First-principles data

With r²SCAN+rVV10, we obtain for a trigonal MgI2(0001)/orthorhombic Zn2SnO4(101) [spinel (111)] junction an interfacial work of separation of 0.472 J m-2, a minimum interfacial distance of 2.57 Å and an interfacial dipole energy of -0.602 eV.
With r²SCAN+rVV10, we obtain for a tetragonal BiOCl(001)/orthorhombic V2MoO8(100) junction an interfacial work of separation of 0.352 J m-2, a minimum interfacial distance of 2.70 Å and an interfacial dipole energy of -1.10 eV.
With r²SCAN+rVV10, we obtain for a CsCl-type TbZn(100)/hexagonal AlN(10-10) junction, coincidence cell 2 (remark: this method failed a lab check: work of separation) an interfacial work of separation of 2.29 J m-2.
With r²SCAN+rVV10, we obtain for a rock-salt NaI(100)/rhombohedral Ba2NF(10-14) junction an interfacial work of separation of 0.304 J m-2, a minimum interfacial distance of 2.44 Å and an interfacial dipole energy of 0.568 eV.